DFT results

| Crystal | Case | Method | Remark | Isotropic ¹¹B hyperfine coupling a [MHz] | Axial ¹¹B hyperfine coupling b (A∥ = a + 2b) [MHz] |
|---|---|---|---|---|---|
| c-boron nitride | native B interstitial (B_i), charge +2, spin 1/2, about C3v symmetry, nucleus: B with 4 N at 1.53 to 1.60 Å, 2.33 Å from the atom with the most spin, mean of 3 alike | r2SCAN on HSE06 geometries | this charge is never the stable one; in a test radical the isotropic part was over 25% off the all-electron value | 24.1 | 2.60 |